Q: What does r2SCAN+rVV10 give for Tl3FrCl4 [Cmmm]?
A: The electron density of states mass is 0.85 m_e, the effective density of conduction states at 300 K is 2e+19 per cm³, the distance to the next conduction band is 0.43 eV, the hole mass is 1.4 m_e, the hole density of states mass is 2.0 m_e and the effective density of valence states at 300 K is 7e+19 per cm³.